First-principles data

Mo2NbSe8W [Pmm2], As_Se center (site 1 of 4), 1-in-16 replacement | rev-vdW-DF2 | substitution energy E_sub: 1.6 eV
C15 Ir2Y [Fd-3m], Pd_Ir center, 1-in-16 replacement | r²SCAN | substitution energy E_sub: 0.1 eV
AgAlTe2 (silver aluminium telluride) [R3m], Sn_Al center, 1-in-7 replacement | PBE | substitution energy E_sub: 0.1 eV
NaO2Sc [R-3m], Zn_Na center, +4.5% (0001) epitaxial strain, dopant fraction 1/7 | MACE-MPA-0 (machine-learned potential) | substitution energy E_sub: 2.6 eV
Ge3N4 (germanium(IV) nitride) [I-43d], O_N center, 1-in-16 replacement | PBE | substitution energy E_sub: -0.7 eV
Si3Sn [R3], Ga_Sn center (site 3 of 3), 1-in-6 replacement | PBE | substitution energy E_sub: 0.0 eV
S5SeZn6 [P3m1], Cl_S center (site 3 of 5), 1-in-20 replacement | PW91 (remark: doubtful: it includes the strain energy of another functional's geometry) | substitution energy E_sub: 1.4 eV
GeSi3Sn [R3m], Al_Si center (site 2 of 6), 1-in-18 replacement | PET-OMat-S (machine-learned potential) | substitution energy E_sub: 0.1 eV
MoS2TaTe2 [P-6m2], vanadium on the Ta site, 1-in-4 replacement | PBE (remark: doubtful: it includes the strain energy of another functional's geometry) | substitution energy E_sub: -0.2 eV
AlNaSi [P4/nmm], Ge_Si center, 1-in-8 replacement | r²SCAN | substitution energy E_sub: -0.3 eV
AuLiSn2 [P-3m1], Cd_Li center, 1-in-9 replacement | LDA (remark: doubtful: it includes the strain energy of another functional's geometry) | substitution energy E_sub: 0.8 eV
MoN2Nb [P-6m2], W_Mo center, 1-in-9 replacement | LDA (remark: doubtful: it includes the strain energy of another functional's geometry) | substitution energy E_sub: 0.4 eV